DFT results

We ran r2SCAN on C in Fd-3m (under a constant hydrostatic tension of 2 GPa, in tension along [111], other stresses relaxed, stress and strain counted from the hydrostatic state) (remark: on a k-mesh that may miss the band edges) and found that its theoretical bandgap under a tensile strain of 0% is 4.35 eV, its theoretical bandgap under a tensile strain of 1% is 4.32 eV, its theoretical bandgap under a tensile strain of 2.5% is 4.27 eV, its theoretical bandgap under a tensile strain of 5% is 4.13 eV, its theoretical bandgap under a tensile strain of 7.5% is 3.57 eV and its theoretical bandgap under a tensile strain of 10% is 2.51 eV. When InAs in F-43m (in tension along [100], other stresses relaxed) is calculated with HSE06 on r²SCAN geometries (remark: on a coarse k-mesh that may miss the band edges), the band gap at the r2SCAN maximum stress is 0.00 eV. When TiSrO3 in Pm-3m (cubic perovskite structure, in shear on (110) along [1-10], other stresses relaxed) is calculated with HSE06 on r²SCAN geometries (remark: in r2SCAN the structure is unstable, or nearly so, even before it's strained; on a coarse k-mesh that may miss the band edges), the band gap at the r2SCAN maximum stress is 2.79 eV. When the Σ31 (7-32)[11-2] symmetric tilt grain boundary in diamond-cubic Si is calculated with PBEsol (remark: from thin grains and few k-points, so it can be tenths of an eV off; may depend on the cell's size), the theoretical band gap is 0.81 eV. We ran HSE06 on monoclinic HfO2 with a (-111) twin boundary (remark: from thin grains and few k-points, so it can be tenths of an eV off; the two grains' band edges are offset, which narrows the gap) and found that its theoretical band gap is 5.67 eV, its energy of the highest occupied state relative to the bulk valence-band top is -0.01 eV and its lowest unoccupied level relative to the bulk conduction band minimum is 0.08 eV. We ran HSE06 on r²SCAN geometries on Al2O3 in R-3c (corundum-type structure, in tension along [0001], other stresses relaxed) (remark: past the first instability in r2SCAN; on a coarse k-mesh that may miss the band edges) and found that its band gap at the r2SCAN maximum stress is 4.61 eV. We ran r2SCAN on Si3N4 in P6_3/m (β-Si3N4-type structure, in compression along [0001], other stresses relaxed) (remark: on a k-mesh that may miss the band edges; past the first instability in r2SCAN) and found that its theoretical E_gap (compressive strain = 24%) is 0.00 eV, its theoretical E_gap (compressive strain = 25%) is 0.00 eV and its theoretical E_gap (compressive strain = 25.5%) is 0.00 eV. We ran r2SCAN on an ordered alloy with Pb on 1 of 16 Ge sites in Ge in Fd-3m (neutral Ge15Pb cell of symmetry F-43m, in tension along [111], other stresses relaxed) (remark: on a coarse k-mesh that may miss the band edges) and found that its band gap at the r2SCAN peak stress (highest occupied to lowest unoccupied level, zero if the solute adds carriers) is 0.00 eV. When a periodically ordered alloy containing 1 Si_Ga per 8 Ga lattice sites in GaAs in F-43m (neutral Ga7SiAs8 cell of symmetry F-43m, in tension along [111], other stresses relaxed) is calculated with HSE06 on r²SCAN geometries (remark: on a coarse k-mesh that may miss the band edges), the band gap at the r2SCAN peak stress (highest occupied to lowest unoccupied level, zero if the solute adds carriers) is 0.00 eV. When TaLiO3 in R3c (LiNbO3-type structure, in tension along [10-11], other stresses relaxed) is calculated with HSE06 on r²SCAN geometries (remark: past the first instability in r2SCAN; on a coarse k-mesh that may miss the band edges), the band gap at the r2SCAN maximum stress is 5.32 eV. We ran r2SCAN on SiC in P63mc (4H polytype, in tension along [10-10], other stresses relaxed) (remark: on a k-mesh that may miss the band edges) and found that its theoretical bandgap under a tensile strain of 0% is 2.61 eV, its theoretical bandgap under a tensile strain of 1% is 2.56 eV, its theoretical bandgap under a tensile strain of 2.5% is 2.46 eV, its theoretical bandgap under a tensile strain of 5% is 2.15 eV, its theoretical bandgap under a tensile strain of 7.5% is 1.86 eV and its theoretical bandgap under a tensile strain of 10% is 1.60 eV. We ran r2SCAN on (110) cleavage of GaSb in F-43m (cut between atomic planes 2.17 Å apart, with Ga and Sb outermost on both sides) (remark: on a k-mesh that may miss the band edges) and found that its theoretical bandgap at a rigid opening displacement of 0.15 Å is 0.31 eV, its theoretical bandgap at a rigid opening displacement of 0.3 Å is 0.26 eV, its theoretical bandgap at a rigid opening displacement of 0.45 Å is 0.23 eV, its theoretical bandgap at a rigid opening displacement of 0.6 Å is 0.20 eV, its theoretical bandgap at a rigid opening displacement of 0.68 Å is 0.18 eV and its theoretical bandgap at a rigid opening displacement of 0.8 Å is 0.16 eV.